Computed values

According to r²SCAN+rVV10 with HSE06 band edges, a K2HgO2 (110)/Ta3N5 (001) junction, coincidence cell 2 has an Ev(K2HgO2) - Ev(Ta3N5) of -1.06 eV and an Ec(K2HgO2) - Ec(Ta3N5) of -0.0106 eV.
At the r²SCAN+rVV10 with HSE06 band edges level, a SrTe (100)/Ca2SnO4 (010) junction shows an Ev(SrTe) - Ev(Ca2SnO4) of 2.48 eV and an Ec(SrTe) - Ec(Ca2SnO4) of 0.208 eV.
According to r²SCAN+rVV10 with HSE06 band edges, a ZnFe2O4 (110)/SrBiO3 (010) junction has an Ev(ZnFe2O4) - Ev(SrBiO3) of -0.359 eV and an Ec(ZnFe2O4) - Ec(SrBiO3) of 1.44 eV.
At the r²SCAN+rVV10 with HSE06 band edges level, a rhombohedral InSe (0001)/KNdTe2 (10-11) junction, coincidence cell 2 (remark: 4f levels left out) shows an Ev(InSe) - Ev(KNdTe2) of -0.795 eV and an Ec(InSe) - Ec(KNdTe2) of -1.26 eV.
At the r²SCAN+rVV10 with HSE06 band edges level, an AlInAs2 (100) [zincblende (110)]/BaGeF6 (11-20) junction shows an Ev(AlInAs2) - Ev(BaGeF6) of 5.61 eV and an Ec(AlInAs2) - Ec(BaGeF6) of -1.55 eV.
At the r²SCAN+rVV10 with HSE06 band edges level, a ZnO (11-20)/K2HgO2 (001) junction shows an Ev(ZnO) - Ev(K2HgO2) of 0.874 eV and an Ec(ZnO) - Ec(K2HgO2) of 0.109 eV.
At the r²SCAN+rVV10 with HSE06 band edges level, a MgPSe3 (0001)/MoSe2 (0001) junction shows an Ev(MgPSe3) - Ev(MoSe2) of -1.36 eV and an Ec(MgPSe3) - Ec(MoSe2) of 0.245 eV.
According to r²SCAN+rVV10 with HSE06 band edges, I41/a AgTcO4(001) on Fm-3m SrTe(100) has an Ev(AgTcO4) - Ev(SrTe) of -2.47 eV and an Ec(AgTcO4) - Ec(SrTe) of -2.15 eV.
According to r²SCAN+rVV10 with HSE06 band edges, a MgI2 (01-11)/Pr2O2Te (102) junction (remark: 4f levels left out) has an Ev(MgI2) - Ev(Pr2O2Te) of -2.69 eV and an Ec(MgI2) - Ec(Pr2O2Te) of -0.803 eV.
At the r²SCAN+rVV10 with HSE06 band edges level, a SnSe2 (0001)/MgGeN2 (100) junction shows an Ev(SnSe2) - Ev(MgGeN2) of 0.885 eV and an Ec(SnSe2) - Ec(MgGeN2) of -2.01 eV.
At the r²SCAN+rVV10 with HSE06 band edges level, a LiH (100)/TiO2 (100) (P42/mnm) junction shows an Ev(LiH) - Ev(TiO2) of 1.46 eV and an Ec(LiH) - Ec(TiO2) of 2.05 eV.
At the r²SCAN+rVV10 with HSE06 band edges level, Fm-3m BaF2(111) on P-3m1 BaMg2P2(0001) shows an Ev(BaF2) - Ev(BaMg2P2) of -5.84 eV and an Ec(BaF2) - Ec(BaMg2P2) of 1.24 eV.
At the r²SCAN+rVV10 with HSE06 band edges level, Pnma BaCu2Se2(101) on R-3m Bi2GeTe4(0001) shows an Ev(BaCu2Se2) - Ev(Bi2GeTe4) of 0.426 eV and an Ec(BaCu2Se2) - Ec(Bi2GeTe4) of 1.77 eV.
At the r²SCAN+rVV10 with HSE06 band edges level, a SiGe (110)/CaF2 (110) junction, coincidence cell 2 shows an Ev(SiGe) - Ev(CaF2) of 5.97 eV and an Ec(SiGe) - Ec(CaF2) of -2.51 eV.
At the r²SCAN+rVV10 with HSE06 band edges level, a LaTaO4 (001)/trigonal SiO2 (10-10) junction shows an Ev(LaTaO4) - Ev(SiO2) of 1.41 eV and an Ec(LaTaO4) - Ec(SiO2) of -1.45 eV.
According to r²SCAN+rVV10 with HSE06 band edges, a ZnO (11-20)/AlGaAs2 (112) [zincblende (110)] junction has an Ev(ZnO) - Ev(AlGaAs2) of -1.41 eV and an Ec(ZnO) - Ec(AlGaAs2) of -0.637 eV.
According to r²SCAN+rVV10 with HSE06 band edges, Pnma CaMnO3(010) on Fm-3m Mg2Si(111) has an Ev(CaMnO3) - Ev(Mg2Si) of -1.77 eV and an Ec(CaMnO3) - Ec(Mg2Si) of -0.398 eV.
At the r²SCAN+rVV10 with HSE06 band edges level, a hexagonal CdSe (10-10)/KErTe2 (11-20) junction, coincidence cell 2 (remark: 4f levels left out) shows an Ev(CdSe) - Ev(KErTe2) of -1.15 eV and an Ec(CdSe) - Ec(KErTe2) of -1.34 eV.
At the r²SCAN+rVV10 with HSE06 band edges level, a KNO3 (11-20)/hexagonal MoS2 (0001) junction shows an Ev(KNO3) - Ev(MoS2) of -1.96 eV and an Ec(KNO3) - Ec(MoS2) of 1.65 eV.
At the r²SCAN+rVV10 with HSE06 band edges level, a RbHoSe2 (10-11)/CuGaSe2 (110) junction (remark: 4f levels left out) shows an Ev(RbHoSe2) - Ev(CuGaSe2) of -0.308 eV and an Ec(RbHoSe2) - Ec(CuGaSe2) of 0.892 eV.
According to r²SCAN+rVV10 with HSE06 band edges, a KZnF3 (100)/BaSnO3 (100) junction has an Ev(KZnF3) - Ev(BaSnO3) of -1.85 eV and an Ec(KZnF3) - Ec(BaSnO3) of 1.94 eV.
At the r²SCAN+rVV10 with HSE06 band edges level, a Li2O (111)/NdBO3 (011) junction (remark: 4f levels left out) shows an Ev(Li2O) - Ev(NdBO3) of 0.145 eV and an Ec(Li2O) - Ec(NdBO3) of 0.390 eV.
At the r²SCAN+rVV10 with HSE06 band edges level, a CaCN2 (11-20)/ZnGeP2 (101) junction, coincidence cell 3 shows an Ev(CaCN2) - Ev(ZnGeP2) of -1.33 eV and an Ec(CaCN2) - Ec(ZnGeP2) of 1.66 eV.
At the r²SCAN+rVV10 with HSE06 band edges level, a BAs (111)B/InN (10-10) junction shows an Ev(BAs) - Ev(InN) of 1.33 eV and an Ec(BAs) - Ec(InN) of 2.40 eV.
At the r²SCAN+rVV10 with HSE06 band edges level, a CaGe2O5 (100)/Ta2O5 (110) junction shows an Ev(CaGe2O5) - Ev(Ta2O5) of -0.484 eV and an Ec(CaGe2O5) - Ec(Ta2O5) of -0.501 eV.
According to r²SCAN+rVV10 with HSE06 band edges, Fm-3m NaH(100) on Fd-3m Si(111), fit 2 has an Ev(NaH) - Ev(Si) of -2.44 eV and an Ec(NaH) - Ec(Si) of 1.34 eV.
According to r²SCAN+rVV10 with HSE06 band edges, a BaMg2P2 (0001)/AgScSe2 (0001) junction, coincidence cell 2 has an Ev(BaMg2P2) - Ev(AgScSe2) of -0.102 eV and an Ec(BaMg2P2) - Ec(AgScSe2) of 0.303 eV.
According to r²SCAN+rVV10 with HSE06 band edges, a Cu3TaS4 (100)/tetragonal BaTiO3 (100) junction has an Ev(Cu3TaS4) - Ev(BaTiO3) of 1.12 eV and an Ec(Cu3TaS4) - Ec(BaTiO3) of 0.686 eV.
According to r²SCAN+rVV10 with HSE06 band edges, a BeP2 (11-1)/HfS2 (0001) junction has an Ev(BeP2) - Ev(HfS2) of 0.768 eV and an Ec(BeP2) - Ec(HfS2) of 0.470 eV.
According to r²SCAN+rVV10 with HSE06 band edges, a SiO2 (100) (I-42d)/P2O5 (100) junction has an Ev(SiO2) - Ev(P2O5) of -1.63 eV and an Ec(SiO2) - Ec(P2O5) of -1.41 eV.
According to r²SCAN+rVV10 with HSE06 band edges, F-43m GaAs(110) on I4/mmm Bi2O2Te(103) has an Ev(GaAs) - Ev(Bi2O2Te) of -0.0320 eV and an Ec(GaAs) - Ec(Bi2O2Te) of 1.07 eV.
According to r²SCAN+rVV10 with HSE06 band edges, a LuPO4 (110)/BaSb2O6 (11-20) junction has an Ev(LuPO4) - Ev(BaSb2O6) of 0.894 eV and an Ec(LuPO4) - Ec(BaSb2O6) of 4.32 eV.